{"formula": "NaRbS", "sg": "P4/nmm, tetragonal", "case": "uniaxial strain ε = -0.5% along [001]", "xc": "DFT (PBEsol)", "strain energy [meV atom⁻¹]": 0.072, "uniaxial stress σ (positive in tension) [GPa]": -0.122}
{"formula": "D019 WCo3", "sg": "P63/mmc", "case": "-1.5% biaxial strain in the (10-10) plane", "xc": "CHGNet 0.3.0 (machine-learned potential)", "strain energy [meV atom⁻¹]": 5.616, "mean biaxial stress (tension positive) [GPa]": -4.979}
{"formula": "Ga3P2As", "sg": "P3m1, trigonal", "case": "-1.5% biaxial strain parallel to (0001)", "xc": "r²SCAN-L", "strain energy [meV atom⁻¹]": 7.741, "mean biaxial stress (tension positive) [GPa]": -3.096}
{"formula": "NaHS", "sg": "I4/m, tetragonal", "case": "-1.2% biaxial strain parallel to (001)", "xc": "DFT (PBEsol)", "strain energy [meV atom⁻¹]": 0.847, "mean biaxial stress (tension positive) [GPa]": -0.709}
{"formula": "BiLu2AsO8", "sg": "C2, monoclinic", "case": "+1.2% biaxial strain parallel to (001)", "xc": "DFT (PBEsol)", "remark": "doubtful: the cells may differ in a second way, such as a distortion that only some of them made, so their differences needn't come from the stated change", "strain energy [meV atom⁻¹]": 0.975, "mean biaxial stress (tension positive) [GPa]": 1.183}
{"formula": "PtKO6I", "sg": "P312, trigonal", "case": "+0.75% biaxial strain parallel to (11-20)", "xc": "MACE-MPA-0+D3(BJ) (machine-learned potential)", "strain energy [meV atom⁻¹]": 0.510, "mean biaxial stress (tension positive) [GPa]": 0.688}
{"formula": "SnGe4Se4Te", "sg": "R3m, rhombohedral", "case": "+1.5% biaxial strain parallel to (0001)", "xc": "SevenNet-l3i5 (machine-learned potential)", "strain energy [meV atom⁻¹]": 2.185, "mean biaxial stress (tension positive) [GPa]": 0.913}
{"formula": "chalcopyrite ZnGeAs2", "case": "+2.4% biaxial strain parallel to (110)", "xc": "r²SCAN+D3(BJ)", "strain energy [meV atom⁻¹]": 12.11, "mean biaxial stress (tension positive) [GPa]": 3.533}
{"formula": "Al2GaPAs2", "sg": "I-4m2, tetragonal", "case": "+3.6% biaxial strain parallel to (001), zero out-of-plane strain", "xc": "GFN1-xTB (tight binding)", "strain energy [meV atom⁻¹]": 23.22, "mean biaxial stress (tension positive) [GPa]": 4.281}
{"formula": "Cs5K3S2Se2", "sg": "Cm", "case": "+2.4% uniaxial strain along [100]", "xc": "DFT (PBEsol)", "strain energy [meV atom⁻¹]": 0.913, "uniaxial stress σ (positive in tension) [GPa]": 0.287}
{"formula": "Cu4K4SeS3", "sg": "Imm2, orthorhombic", "case": "+2.4% biaxial strain parallel to (010)", "xc": "N12", "strain energy [meV atom⁻¹]": 9.537, "mean biaxial stress (tension positive) [GPa]": 2.989}
{"formula": "GaAlIn2P2Sb2", "sg": "Cm, monoclinic", "case": "-2.4% biaxial strain parallel to (010), zero out-of-plane strain", "xc": "DFT (PBEsol)", "strain energy [meV atom⁻¹]": 14.49, "mean biaxial stress (tension positive) [GPa]": -3.786}
{"formula": "Ni6Zr2HfSc3", "sg": "C2/m, monoclinic", "case": "+2% biaxial strain parallel to (001), zero out-of-plane strain", "xc": "PET-MAD-S 1.6 (machine-learned potential)", "strain energy [meV atom⁻¹]": 10.58, "mean biaxial stress (tension positive) [GPa]": 4.305}
{"formula": "CdI2-type HfSe2", "case": "uniaxial strain ε = -0.8% along [1-100]", "xc": "DFT-LDA", "strain energy [meV atom⁻¹]": 0.736, "uniaxial stress σ (positive in tension) [GPa]": -0.946}
{"formula": "stannite SnHgCu2Te4", "case": "+0.75% biaxial strain parallel to (001)", "xc": "DFT-LDA", "strain energy [meV atom⁻¹]": 0.534, "mean biaxial stress (tension positive) [GPa]": 0.440}
{"formula": "MgGeO3", "sg": "P2_1/m, monoclinic", "case": "+3.6% biaxial strain parallel to (001)", "xc": "r²SCAN+D3(BJ)", "strain energy [meV atom⁻¹]": 24.64, "mean biaxial stress (tension positive) [GPa]": 9.045}